First-principles data

triclinic Cu₃SnO₅ in P1, triclinic | HSE06+D3 | calculated least direct gap 2.64 eV | density 6.82 g/cm³
triclinic In₃SbS₄ in P1, triclinic, no spin | r²SCAN+rVV10 | density 5.40 g/cm³ | cohesive energy 3.38 eV/atom | states at Fermi level 0.029 per eV per atom
monoclinic FeTaO₄ in Cm, monoclinic | HSE06 hybrid DFT | calculated least direct gap 3.51 eV
rhombohedral Zn₃Si₅P₆ in R3, rhombohedral | LAK | volume 20 Å³/atom
Fe5ZrO8 in R3m | HSE06 hybrid DFT | calculated band gap 1.8 eV
monoclinic RuNb₂O₇ in P2₁/c, monoclinic | r²SCAN+rVV10 | volume 11 Å³/atom
BeMnF6 in C2 | r2SCAN meta-GGA | energy of formation -2.9 eV/atom
monoclinic Cr₄Si₃ in C2/m, monoclinic | r2SCAN meta-GGA | energy of formation -0.2 eV/atom